Simulation summary

| crystal | system | theory | remark | bulk energy of the parent phase with respect to monoclinic P21/c bulk [meV per cation] |
|---|---|---|---|---|
| free-standing Hf₀.₅Zr₀.₅O₂ slab (parent phase: tetragonal P42/nmc, orientation: (100), cation layers: 8) | indexing cell 3.6 × 3.6 × 5.2 Å, alternate-plane Hf/Zr order, adsorbate per face: 1 O as peroxide per 37 Å² | LDA on r2SCAN+rVV10 geometries | not checked against measurements | 84.5 |
| polar o-phase (Pca21) HfO₂ (111) film with 5 layers of metal ions and vacuum on both sides | polar axis: c, adsorbate: O as peroxide, atoms added per face per cell: 4, cell area: 45 Å² | PBEsol on r2SCAN+rVV10 geometries | not checked against measurements | 60.0 |
| substrate-free ZrO₂ film 6 cation layers thick, cut parallel to the (110) plane of the non-polar Pbcn crystal | symmetry-restricted bare slab, Miller indices for a 5.0 × 5.6 × 5.2 Å cell | PBEsol on r2SCAN+rVV10 geometries | not checked against measurements | 159.5 |